When RbBaBiBr2 (P4/nmm) is calculated with r2SCAN+rVV10, the net spin moment is 0.00 μB per atom. When Na<sub>2</sub>AuBi (No. 194) is calculated with r2SCAN+rVV10, the net spin moment is 0.00 μB per atom. When CuC<sub>4</sub>N<sub>3</sub> (No. 43) is calculated with r2SCAN, the net spin moment is 0.00 μB per atom. We ran r2SCAN+D4 on GeH (No. 186) and found that its net spin moment is 0.00 μB per atom. When LaTiSbO<sub>6</sub> (No. 149) is calculated with r2SCAN, the net spin moment is 0.00 μB per atom. When TiNb<sub>2</sub>O<sub>3</sub> (No. 123) is calculated with r2SCAN, the net spin moment is 0.00 μB per atom. When TiMo<sub>3</sub> (No. 225) is calculated with r2SCAN, the net spin moment is 0.00 μB per atom. We ran r2SCAN on KGa2AlF6 (Fm-3m) and found that its net spin moment is 0.00 μB per atom.